First-principles data

FeAsTe [P21/c], -2% uniaxial strain along [010]
functional: r2SCAN
computed band gap: 0.92 eV

ordered In₀.₅Ga₀.₅P₀.₅As₀.₅ [R3m, No. 160], -4.5% (0001) biaxial strain
functional: HSE06
lattice constant a: 3.907 Å
lattice constant c: 41.23 Å
density: 5.308 g/cm³
mean distance to the nearest neighbour: 2.420 Å
shortest distance from Ga to its first shell of neighbours: 2.355 Å
longest distance from Ga to its first shell of neighbours: 2.432 Å

GeSi3O8 [C2/m]
functional: r2SCAN
bulk modulus: 297 GPa

Mg₄Zn₃O₇ [I4/mmm, No. 139]
functional: r2SCAN
hole mass (harmonic mean over directions): 0.831 m_e